Computed values

When a surface Zr atom (bonded to 5 O, and to F of the adsorbate; 1.0 Å below the adsorbate-free surface's top heavy atom) beside reacted NF3 (split into NO (with O from the slab, with no bond to the surface) and 3 × F (on Zr)) on bare m-ZrO2(-111) surface (coverage 0.75 per nm²) is calculated with r2SCAN+rVV10 (remark: other products may be lower), the Zr-O bond length (min) is 1.99 Å, the Zr-O bond length (max) is 2.17 Å and the Zr–F bond length to the adsorbate is 2.18 Å.